Formula & Symmetry & Case & experiment & Functional & Calculated band gap [eV] \\
\hline
ordered Hg$_{0.2}$Mg$_{0.8}$O & I4/mmm & - & - & mTASK & 0.0 \\
pyrite-type PbO$_2$ & - & uniaxial [001] strain of +4.5%, laterally clamped & unstrained PbO2 (β, P42/mnm): optical gap = 1.7 eV & r2SCAN meta-GGA & 0.0 \\
Ba$_2$SrPbTe$_4$ & P2/m & using the Ba$_2$SrCaTe$_4$ cell parameters & - & HSE06 hybrid DFT & 2.6 \\
CaH$_2$ & Fm$\bar{3}$m & Pbcn starting configuration & - & DFT-LDA & 0.0 \\
Cd$_3$Mg$_3$S$_2$Se$_4$ & P3m1 & - & - & N12 & 1.4 \\
Fe$_2$PtPd & Pmmm & - & - & rSCAN & 0.0 \\
ordered Pd$_5$AuSe$_{0.5}$S$_{0.5}$ & I4/mmm & uniaxial [001] strain of +2%, laterally clamped & - & DFT (PBEsol) & 0.0 \\
Pt5Ni & P4/mmm & no spin & - & HISS & 0.0 \\
TaMoRuCo$_4$Rh & Amm2 & uniaxial [100] strain of +3%, laterally clamped & - & HSE06 hybrid DFT & 0.0 \\
ordered Sr$_{0.25}$Ca$_{0.75}$Cu & P3m1 & uniaxial [1$\bar{1}$00] strain of +2%, laterally clamped & - & HSE06 hybrid DFT & 0.0 \\
DyPtSb & I$\bar{4}$m2 & - & - & PBEsol+SOC & 0.0 \\
Pb2CaB6O12 & R-3 & - & - & r2SCAN+rVV10 & 4.7 \\